{"compound": "GaN (gallium mononitride)", "system": "pair made of a Mn-on-Ga substitution and a Zn-on-Ga substitution, charge -1, spin 2, about Cs symmetry, nucleus: Ga with 4 N at 1.92 to 1.95 Å, 3.2 Å from the atom with the most spin, mean of 2 alike", "method": "r2SCAN on HSE06 geometries", "remark": "the isotropic part lacks core polarization; in a test radical the isotropic part was over 25% off the all-electron value", "⁶⁹Ga isotropic hyperfine coupling [MHz]": 15.1, "anisotropic part (A∥ − a_iso)/2 of the ⁶⁹Ga hyperfine interaction [MHz]": 0.91}